{"formula": "amorphous ternary oxide containing indium and gallium in a mole ratio of 1 to 1", "case": "metal atom (of those within 4 Å) whose 1s level changes most at an O vacancy (charge +2)", "xc": "r2SCAN", "remark": "such values missed their lab check, which had only other elements; a learned potential made the glass; some sites aren't minima in HSE06; some sites include a lasting rearrangement of the glass", "unsigned ¹¹⁵In QCC (C_Q), avg. of 27 In sites [MHz]": 243, "minimum magnitude of the ¹¹⁵In quadrupolar coupling constant C_Q over 27 In sites [MHz]": 99, "max. absolute ¹¹⁵In QCC (C_Q, 27 In sites) [MHz]": 394, "¹¹⁵In C_Q magnitude std. dev. (1σ, 27 In sites) [MHz]": 70, "¹¹⁵In NMR quadrupolar coupling magnitude abs(C_Q), averaged over the 4 sites with 4 In–O bonds each [MHz]": 287, "¹¹⁵In NMR quadrupolar coupling magnitude abs(C_Q), averaged over the 16 sites with 5 In–O bonds each [MHz]": 231}